First-principles data

[r2SCAN+rVV10] HfO₂:Ba (Pca2₁, 3.12% cation-site substitution, 1.56% of O sites vacant for charge balance), (001) film, +3% biaxial strain, one Hf₃₁BaO₆₃ SQS: mean Bader charge of Ba = 1.54 e, mean Bader charge of Hf = 2.73 e, mean Bader charge of O = -1.37 e
[r2SCAN+rVV10] polar orthorhombic (Pca21) Hf0.5Zr0.5O2 with Ba on 3.12% of the cation sites and compensating vacancies on 1.56% of the O sites, (111) film at -2% biaxial strain, one quasi-random Zr16Hf15BaO63 cell: mean Bader charge of Ba = 1.52 e, mean Bader charge of Hf = 2.72 e, mean Bader charge of Zr = 2.68 e, mean Bader charge of O = -1.35 e